[DFT (LDA)] CdCl2-type NiCl2 [R-3m]: total magnetic moment per atom = 0.67 μ_B/atom
[rev-vdW-DF2] CrSe2 [P-3m1], -0.75% biaxial strain in the (0001) plane: total magnetic moment per atom = 0.73 μ_B/atom
[DFT (PBE)] CaNi3Ge7 [R-3c, #167]: total magnetic moment per atom = 0.00 μ_B/atom
[DFT (PBE)] Fe3NiB4 [Imm2]: total magnetic moment per atom = 0.45 μ_B/atom